First-principles data

r²SCAN predicts that neutral aluminum on the chromium site in AlGa$_2$CrO$_6$ (R3) (40-atom supercell) has a net magnetic moment of the simulation cell (spin only) of 9 μB and a maximum spin magnetic moment on a single atom of 2.565 μB.

r²SCAN+D3(BJ) predicts that a sheet of ZnAs2F12 (P-1) (2 layers) has a cleavage energy of 0.20 J/m^2.